| formula | space group | functional | result |
|---|---|---|---|
| YSc2Al6 | P6/mmm | r²SCAN | electrons per atom (filled shells, Y 4d) 2.5; band centre from the Fermi level (filled shells, Y 4d) -2.21 eV; electrons per atom (filled shells, Sc 3d) 2.0; band centre from the Fermi level (filled shells, Sc 3d) -1.67 eV; electrons per atom (filled shells, Al 3p) 2.3; band centre from the Fermi level (filled shells, Al 3p) -3.06 eV |
| Fe6NiPd5 | Immm, No. 71 | r²SCAN | electrons per atom (filled shells, Fe 3d) 6.6; band centre from the Fermi level (filled shells, Fe 3d) -3.14 eV; electrons per atom (filled shells, Ni 3d) 8.8; band centre from the Fermi level (filled shells, Ni 3d) -2.18 eV; electrons per atom (filled shells, Pd 4d) 9.3; band centre from the Fermi level (filled shells, Pd 4d) -3.59 eV |
| Ba2AuSn2 | C2/m, No. 12 | r²SCAN | electrons per atom (filled shells, Ba 5p) 6.0; band centre from the Fermi level (filled shells, Ba 5p) -13.82 eV; electrons per atom (filled shells, Au 5d) 9.7; band centre from the Fermi level (filled shells, Au 5d) -4.36 eV; electrons per atom (filled shells, Sn 5s) 1.6; band centre from the Fermi level (filled shells, Sn 5s) -6.93 eV |
| Ti4ZnPN2 | P-6m2 | r²SCAN | electrons per atom (filled shells, N 2p) 4.2; band centre from the Fermi level (filled shells, N 2p) -5.42 eV |